Q: What does r2SCAN+rVV10//rev-vdW-DF2 give for the step in which adsorbed CHCHC(CC)CHCHCC and adsorbed O react to give adsorbed CCHC(CC)CHCHCC and adsorbed OH on Ru(0001) (remark: the same calculation in rev-vdW-DF2 missed its lab check)?
A: The activation barrier from the separately adsorbed reactants is 1.48 eV.

Task: estimate the r2SCAN meta-GGA result for niobium on a lattice site in diamond cubic silicon in Fd-3m (lowest formation energy configuration for each q).
Answer: relaxation volume (charge +1, Fermi level at the valence band top) 0.8 Å³, relaxation volume (charge +1, Fermi level at the conduction band bottom) -2.1 Å³, slope of the formation energy with tensile biaxial strain in the (001) plane (charge +1, Fermi level at the valence band top) -6 meV/%, slope of the formation energy with tensile strain under uniaxial stress along [110] (charge +1, Fermi level at the valence band top, minimum over orientations) -60 meV/% and slope of the formation energy with tensile strain under uniaxial stress along [110] (charge +1, Fermi level at the valence band top, maximum over orientations) 55 meV/%

Task: estimate the r2SCAN+rVV10 result for the initially bare MgO(100) surface at HBr coverage of 5.7 nm⁻² (1.41 nm² supercell) (remark: a rebuilt layer, which a real surface needn't reach).
Answer: highest occupied level of the slab's upper half (relative to vacuum) -7.52 eV and lowest unoccupied level of the slab's upper half (relative to vacuum) -2.84 eV

Task: estimate the BEEF-vdW on rev-vdW-DF2 geometries result for an ordered monolayer of the phosphonic acid C4H11O3P (R-PO(OH)2 → RPO3H* + H*, R = butyl, H* on a surface anion) on alpha-phase Al₂O₃ with a clean exposed (0001) plane (remark: not checked against measurements; a small difference, which magnifies errors; at one density or more, protons moved, so the layer isn't quite the equation's product; at one density or more, includes a rearrangement of the surface).
Answer: reaction energy per added molecule (on going from 2.56 to 3.41 per nm², negative if favourable) -0.5 eV and reaction energy per added molecule (on going from 3.41 to 5.11 per nm², negative if favourable) -2.3 eV

Q: What does DFT (PBEsol) give for Ir (fcc) sigma-9 (114)[1-10] symmetric tilt boundary containing H (solute coverage of one atom per 1.25 nm²) (remark: the same calculation in r2SCAN missed its lab check)?
A: The segregation energy from an interstitial site in bulk Ir (negative if bound) (most stable site) is -0.76 eV.

Task: estimate the r2SCAN-D4/SMD//B3LYP-D4 with 12 explicit outer waters result for complex formation in water (C₆H₆O₂ + [TiO(OH)₄]²⁻ → [TiO(C₆H₄O₂)(OH)₂]²⁻ + 2 H₂O) (ligand, in any protonation state: catecholate) (remark: not checked against measurements, and ωB97M-V/SMD's mean absolute error on binding constants is 1.8 log units).
Answer: log10 of the equilibrium constant at 25 °C 8.7

Task: estimate the DFT (PBEsol) result for wurtzite AlN with Ca on 16.7% of the cation sites and Ti on 16.7% of the cation sites ((0001) film at -2% biaxial strain, one quasi-random Al32Ca8Ti8N48 cell, single domain) (remark: the same calculation in r2SCAN+rVV10 missed its lab check).
Answer: piezoelectric constant d33,f of a clamped film (along its normal) 4.62 pm/V

Task: estimate the DD-PBE0 on r2SCAN+rVV10 geometries result for TiO₂ in its anatase form (I41/amd film in (001) orientation, strained -0.5% along both in-plane directions) (remark: not checked against measurements).
Answer: theoretical band gap 3.5 eV

Q: What does ωB97M-V/SMD//B3LYP-D4 give for the third transition state in the aqueous cleavage of the Si-O bond of SiF3-OSO2OH (a cluster model of SiO2 in sulfuric acid) by HF2⁻ (3 further explicit waters, etchant at 1 mol/L, associative path; at this point: Si-O breaks and 2 H transfers)?
A: The Si-O Wiberg bond order (bond to the leaving group) is 0.05, the intrinsic atomic orbital charge on the central Si is 2.07 e and the intrinsic atomic orbital charge on the leaving O is -1.02 e.

Q: What does rev-vdW-DF2//r2SCAN+rVV10 give for (cyclopentadienyl)tris(dimethylamido)hafnium adsorbed on a full inhibitor layer of 2,2,6,6-tetramethyl-3,5-heptanedione (enol) (bound by Hthd + OH* → C11H19O2* + H2O; 1.7 per nm²) on amorphous HfO₂ film surface with an areal OH density of 6.7/nm² (surface cell area 1.19 nm²) (remark: not checked against measurements; one patch of a glass that a learned potential made)?
A: The molecular adsorption energy (negative if bound) is -0.67 eV.

Q: What does HSE06 on r2SCAN geometries give for an In atom (neighbours O at 2.02, 2.06, 2.09 and 2.10 Å; nearest metal In at 3.08 Å; 2.66 Å from the defect) at an O vacancy (charge +1; the missing O was bonded to 1 In and 2 Zn; nearest metals Zn at 1.9 Å, Zn at 2.0 Å, In at 2.7 Å, Ga at 3.6 Å and Zn at 3.6 Å) in amorphous InGaZnO₄ cooled from the melt at 270 K/ps (remark: a learned potential made the glass; this form is never the stable one in HSE06)?
A: The net s spin on the atom (in its PAW sphere) is 0.002 electrons, the net p spin on the atom (in its PAW sphere) is 0.001 electrons and the net d spin on the atom (in its PAW sphere) is 0.001 electrons.

Q: What does HISS give for interstitial hydrogen near the interface between SiO₂ and Si(110) (0.1 Å into Si from interface 2, 2 Si bonds at q = +1, 1 Si bonds at q = -1) (remark: one site in one model; a metastable level in HSE06; the same calculation in HSE06 missed its lab check)?
A: The transition level above valence band of Si (0/-1) is 0.83 eV.

Task: estimate the PBEsol on r2SCAN+rVV10 geometries result for a polar tetragonal (P4mm) PbTiO₃(001) slab between the (001) faces of two short-circuited platinum electrodes (17-cation-layer film, TiO₂ termination, biaxial epitaxial strain of -1%, fcc-Pt strained to the film lattice, abrupt monodomain model) (remark: not checked against measurements).
Answer: out-of-plane electric field in the film (negative if it opposes the polarization) -0.1 MV/cm

Q: What does r2SCAN+rVV10 give for the band of the O-H stretch of hydrogen-bonded OH bonded to two Ga (the 2nd highest in wavenumber of 4 such; 2 modes per cell) on Ga₂O₃(010) (β phase, hydroxylated, terminal OH 5.8/nm², bridging OH 5.8/nm²) (1.4 nm² surface cell)?
A: The mean length of the stretching bonds is 0.990 Å and the hydrogen-bond length from H to O is 1.87 Å.

Task: estimate the DFT (PBEsol) result for wurtzite AlN co-doped with Li (2.08% of cation sites) and Si (4.17% of cation sites) (zero pressure, one Al₄₅Si₂LiN₄₈ SQS, single-domain state) (remark: not checked against measurements).
Answer: piezoelectric constant e33 1.61 C/m², piezoelectric constant e31 -0.64 C/m², piezoelectric constant e15 -0.34 C/m² and piezoelectric constant e31,f of a clamped film -1.13 C/m²

Q: What does RPBE//rev-vdW-DF2 give for the reaction Mo(N(CH3)2)2(NH2)* → Mo(N(CH3)2)2* + NH2* on Mo/N-terminated β-Mo2N(001)?
A: The activation barrier from the adsorbed reactant is 1.17 eV.